According to r2SCAN with half a core hole, an O atom (neighbours Ga at 1.84 Å (which has 4 O), In at 2.13 Å (5 O), In at 2.15 Å (5 O); 2.36 Å from the defect) at an O vacancy (charge 0; the missing O was bonded to 1 In, 1 Ga and 2 Zn; nearest metals Zn at 1.6 Å, Zn at 1.6 Å, In at 2.0 Å, Ga at 2.3 Å and Zn at 3.3 Å) in amorphous oxide with a metal composition of In:Ga:Zn = 2:1:3 (remark: such values missed their lab check; a learned potential made the glass) has an O K-edge absorption onset shift relative to the same atom without the defect of -0.38 eV and an E$_{centroid}$(with defect) − E$_{centroid}$(without defect) for the same atom's O K-edge absorption of -0.35 eV.

According to r2SCAN, heavily selenium-doped SnO$_{2}$ (P42/mnm) with 1.04% oxygen-site substitution (5.7×10²⁰ cm⁻³) (neutral dopant superlattice, lattice fixed at the undoped r2SCAN value, C$_{s}$ site, without SOC) (remark: not checked against measurements; another form is close in energy, and other methods may prefer it) has a v$_{doped}$/v$_{undoped}$ (conduction band velocity, supercell folding corrected, at the filling level for one electron per dopant) of 0.99, a Bloch spectral weight of the unfolded CB where E$_{F}$ would lie if each dopant donated one electron of 98 %, a proportion of conduction-band wavefunction weight on Se sites at E$_{F}$ assuming one electron per dopant of 1.0 % and a replaced-atom character of the undoped conduction band at the energy corresponding to a filling of one electron per dopant of 0.5 %.

At the transition-state theory on r2SCAN+rVV10 level, the etch step (*Ge)2(*GeH)Ge(OH) + H2O(g) + H2O(g) → (*Ge)2Ge(OH)2 + *GeH2 + H2O(g) (H2O breaking the Ge-Ge dimer bond, with a second H2O as the proton's relay) on germanium (100) surface in the 2×1 reconstruction with one hydrogen atom at each end of every dimer (in-plane cell area of 1.28 nm²) (remark: this method missed its lab check on barriers) shows a log10 of the rate constant in s⁻¹ for passage from the adsorbed state through the TS at 25 °C of -5.2, a log10 of the rate constant in s⁻¹ for passage from the adsorbed state through the TS at 250 °C of 2.0 and a log10 of the rate constant in s⁻¹ for passage from the adsorbed state through the TS at 600 °C of 5.7.

At the optB86b-vdW on r2SCAN geometries level, Ta diffusing by the vacancy mechanism in titanium monosilicide [Pnma] (on the Ti site, paired with a V_Ti, axes b < c < a, rich limits from the pure elements or spontaneous vacancy formation, competing phases ignored) (remark: the same calculation in r2SCAN missed its lab check; diffusion in real samples may be far faster) shows an activation energy for diffusion including vacancy formation in the titanium-rich limit of 7.02 eV and an activation energy for diffusion including vacancy formation in the silicon-rich limit of 5.48 eV.